DFT results

compound & space group & system & method & result \\
\hline
chromium(III) oxide chloride (CrOCl) & - & sheet, +0.8% biaxial strain in its plane & LDA (VWN) & total magnetic moment per atom 1.00 Bohr magnetons per atom \\
monoclinic TaSiC$_2$ & Pm & - & DFT-r2SCAN & volume per atom 12.3 Å^3/atom \\